MgAgSb (space group I-4c2)
functional: r2SCAN meta-GGA
density: 6.27 g/cm³
energy above competing phases: 23 meV/atom
cohesive energy: 2.64 eV/atom

ScZr2S4 (space group P2/m)
functional: r2SCAN meta-GGA
density: 4.28 g/cm³
energy above competing phases: 36 meV/atom
cohesive energy: 5.84 eV/atom
states at Fermi level: 0.49 per eV per atom